Simulation summary

Calculations on MoH2Cp2 adsorbed on Mo(321) precovered with 1.8 (Cp) per nm² (cell cross-section 1.67 nm^2) with rev-vdW-DF2 (remark: an adsorbate's ring lies on the surface, and has nearly left its metal; an adsorbed state may be short-lived; it may split as it lands) yield a shortest bond between an Mo atom of the adsorbate and an Mo atom of the surface of 2.88 Å, a closest C(ads)–Mo(surf) contact of 2.14 Å, a closest H(ads)–Mo(surf) contact of 1.95 Å, a longest C-C bond length in the adsorbate of 1.52 Å, a d_max(Mo-C) within the adsorbate of 2.38 Å and a d_max(Mo-H) within the adsorbate of 2.07 Å.